First-principles data

- NH/W(110), clean surface, coverage 0.88 per nm², intact: r2SCAN+rVV10 shortest bond from adsorbate N to surface W 2.09 Å, largest change in N-H bond length on adsorption -0.023 Å